interface between titanium aluminide (101) and PdCoO₂ (01−12) / r2SCAN+rVV10 / interface spacing: 1.46 Å
interface between gold (111) and magnesium tungstate (010) / r2SCAN+rVV10 / interface spacing: 2.72 Å
Mg(0001) on LiTaO3(10−10) (lithium niobate structure) / r2SCAN+rVV10 / interface spacing: 1.50 Å
interface between vanadium (110) and BaO-terminated barium zirconate (001) / r2SCAN+rVV10 / interface spacing: 2.42 Å
Au(001) on Li2CO3(001) (zabuyelite structure) / r2SCAN+rVV10 / interface spacing: 2.72 Å
interface between nickel (001) and tantalum pentoxide (111) / r2SCAN+rVV10 / interface spacing: 1.43 Å
interface between hafnium (0001) and nickel germanide (210) / r2SCAN+rVV10 / interface spacing: 1.82 Å
interface between lead (001) and SrO-terminated strontium titanate (001) / r2SCAN+rVV10 / interface spacing: 2.85 Å
interface between vanadium (110) and molybdenum dioxide (010) / r2SCAN+rVV10 / interface spacing: 1.09 Å
interface between iridium (111) and Sn-terminated strontium stannate (010) / r2SCAN+rVV10 / interface spacing: 2.09 Å
Pd(111) on LaAlO3(11−20) (rhombohedral perovskite structure) / r2SCAN+rVV10 / interface spacing: 1.90 Å
interface between tin (100) and lead tungstate (001) / r2SCAN+rVV10 / interface spacing: 2.77 Å